Computed values

Formula	System	Functional	Remark	Result
(0001) surface of β-Si<sub>3</sub>N<sub>4</sub> covered with NH<sub>2</sub> (6.0 nm⁻²) and NH (6.0 nm⁻²)	reaction N-Zr(NMe2)3* + NH3 + NH3 → N-Zr(NH2)(NMe2)2* + HNMe2 + NH3 (co-reactant's ligand exchange; following N-H* + Zr(NMe2)4 → N-Zr(NMe2)3* + HNMe2; the grafted Zr is bonded to one NH and one NH2 of the surface), in-plane supercell area of 1.50 nm²	r2SCAN+rVV10	charges from the smooth valence density	transition-state Bader charge of the reacting zirconium atom 2.42 e
bare monoclinic ZrO2(-111)	etch step *ZrF + HF(g) → *ZrF-F + H (on 1 O), where F is shared with Zr (HF splitting its H-F bond; once the site has reacted with 1 HF), 1.33 nm² cell	r2SCAN+rVV10	the saddle covers only a later part of the step	transition-state Bader charge of the reacting Zr atom 2.73 e; transition-state Bader charge of the reacting O atom -1.31 e; transition-state Bader charge of the reacting F atom -0.77 e; transition-state Bader charge of the reacting H atom 0.62 e